| crystal | case | method | remark | bond length N-H [Å] | shortest bond length N-Si [Å] | longest bond length N-Si [Å] |
|---|---|---|---|---|---|---|
| bare β-Si₃N₄ (0001) surface | surface N atom (bonded to H and 2 Si; 0.3 Å below the adsorbate-free surface's top heavy atom) beside reacted Pt(MeCp)Me3 (split into C9H15Pt (on N and Si) and H (on N)), adsorbate coverage of 0.67 per nm² | r²SCAN+rVV10 | the surface is metastable, as it has a lower form; other products may be lower | 1.01 | 1.71 | 1.72 |